Simulation summary

At the B3LYP-D4/C-PCM level, the first intermediate in the aqueous cleavage of the Si-As bond of SiH2(OH)-AsH2 (a cluster model of arsenic-doped silicon) by F⁻ with NH4⁺ (3 further explicit waters, etchant at 1 mol/L, its parts already together, associative path; at this point: adduct) shows a d(Si–As) for the bond to the leaving group of 2.405 Å, a new Si–F bond length of 1.839 Å and an entering group–reaction centre–leaving group bond angle of 88 deg.